DFT results

[HSE06 on r2SCAN geometries] InGaZnO4 in the amorphous phase, O atom (bonded to 2 In, 1 Ga and 1 Zn; 2.99 Å from the defect) at an O vacancy (charge 0; the missing O was bonded to 3 In and 1 Zn; nearest metals Zn at 1.6 Å, In at 2.0 Å, In at 2.3 Å, In at 2.5 Å and Zn at 3.0 Å) (remark: such values missed their lab check; a learned potential made the glass): quadrupole coupling C_Q of ¹⁷O = 2.06 MHz